First-principles data

DFT-r2SCAN predicts that orthorhombic Mg-Ir-In compound MgIrIn2 (space group Cmcm) has a reflectance (450 nm) of 46 %, a reflectance (550 nm) of 52 %, a reflectance (633 nm) of 55 % and a reflectance (650 nm) of 57 %.

r2SCAN+rVV10 gives monoclinic ordered Tl3Te1.5S0.5 (space group C2/m) a reflectance (450 nm) of 51 %, a reflectance (550 nm) of 51 %, a reflectance (633 nm) of 47 % and a reflectance (650 nm) of 47 %.

DFT-r2SCAN predicts that cubic Nb-V-Rh compound Nb6VRh (space group Pm-3) has a reflectance (450 nm) of 63 %, a reflectance (550 nm) of 68 %, a reflectance (633 nm) of 67 % and a reflectance (650 nm) of 68 %.

DFT-r2SCAN gives Ca3In (space group P63/mmc) a reflectance (450 nm) of 48 %, a reflectance (550 nm) of 57 %, a reflectance (633 nm) of 56 % and a reflectance (650 nm) of 58 %.

DFT-r2SCAN gives monoclinic N1 O5 Sc5 (space group C2/m) a reflectance (450 nm) of 3 %, a reflectance (550 nm) of 38 %, a reflectance (633 nm) of 57 % and a reflectance (650 nm) of 59 %.

DFT-r2SCAN gives cubic Sc-Pt-Zn-In compound ScPtZnIn (space group F-43m) a reflectance (450 nm) of 43 %, a reflectance (550 nm) of 51 %, a reflectance (633 nm) of 55 % and a reflectance (650 nm) of 58 %.

DFT-r2SCAN gives Cu4Au5Ga (space group P4/mmm) a reflectance (450 nm) of 52 %, a reflectance (550 nm) of 70 %, a reflectance (633 nm) of 81 % and a reflectance (650 nm) of 84 %.

DFT-r2SCAN gives tetragonal V-Ru-Rh compound VRuRh2 (space group P4/mmm) a reflectance (450 nm) of 76 %, a reflectance (550 nm) of 75 %, a reflectance (633 nm) of 71 % and a reflectance (650 nm) of 70 %.

DFT-r2SCAN predicts that monoclinic Sc-Ni-Rh compound Sc8Ni2Rh (space group C2/m) has a reflectance (450 nm) of 45 %, a reflectance (550 nm) of 46 %, a reflectance (633 nm) of 49 % and a reflectance (650 nm) of 49 %.

DFT-r2SCAN predicts that orthorhombic Ta-W-Ga compound Ta6W5Ga (space group Immm) has a reflectance (450 nm) of 51 %, a reflectance (550 nm) of 55 %, a reflectance (633 nm) of 59 % and a reflectance (650 nm) of 59 %.

DFT-r2SCAN gives hexagonal iron cobalt phosphide FeCoP (space group P-62m) a reflectance (450 nm) of 53 %, a reflectance (550 nm) of 54 %, a reflectance (633 nm) of 53 % and a reflectance (650 nm) of 52 %.

DFT-r2SCAN predicts that tetragonal Ca-Sc-Pt-Al compound Ca2ScPt4Al3 (space group P-4m2) has a reflectance (450 nm) of 47 %, a reflectance (550 nm) of 53 %, a reflectance (633 nm) of 59 % and a reflectance (650 nm) of 61 %.